1. La4YSe5 in I4/mmm, (110) surface, 11.9 Å film: PET-OMAD-S (machine-learned potential) surface energy 0.45 J m-2
2. Mg2Co2Si in P4/mbm: DFT (r2SCAN) mean atomic volume 14.0 A^3/atom
3. Hf4GaSnN2 in P-6m2, Ta substituting for Hf (site 2 of 2), 1 in 16: DFT-PBEsol density of states within about 0.4 eV of the Fermi energy 0.366 states/eV per atom
4. Sc4RhInGa2 in R-3m, (11-20) surface, 9.5 Å film: DFT (r2SCAN) E_vac − EF 3.56 eV
5. Mg5BeNiO8 in Immm: DFT (r2SCAN) formation enthalpy -2.48 eV atom⁻¹
6. Y2Rh3Cu in R-3m, gold on the copper site, 1 in 4: optPBE-vdW (remark: doubtful: it includes the strain energy of another functional's geometry) ΔE_sub -0.27 eV
7. ordered In0.75Ga0.25Te in Cmmm, neutral indium monovacancy (site 1 of 2), 32-atom cell, from the pure elements: MACE-MPA-0 (machine-learned potential) formation energy 0.42 eV
8. Mn3Co in Fm-3m, Fe substituting for Mn (next to 8 Mn), 1 in 24: DFT-PBEsol (remark: doubtful) a 5.614 Å, average distance from the dopant site to its 8 nearest neighbors 2.420 Å, ΔV/V (per-atom volumes) 0.087 %
9. Fr2GeP2 in Ibam, niobium on the germanium site, 25% Nb: SCAN net spin magnetisation per cell 1 μ_B, maximum atom-resolved spin moment 0.715 μ_B
10. PdAl3 in P21/m, Cd substituting for Al (3-fold site), 5.56% Cd: DFT-PBEsol density of states within about 0.4 eV of the Fermi energy 0.273 states/eV per atom
11. HfPt9Sn2 in P4/mmm, neutral platinum monovacancy (site 3 of 4), 24-atom cell: DFT (r2SCAN) (remark: doubtful: the average over energy may be far from the value at the Fermi level itself, and can even change the other way) density of states within about 0.4 eV of the Fermi energy 0.326 states/eV per atom
12. W9Mo2Si16 in P1, close pair: PET-OMAD-S (machine-learned potential) energy change ΔE on forming the pair from isolated defects -0.886 eV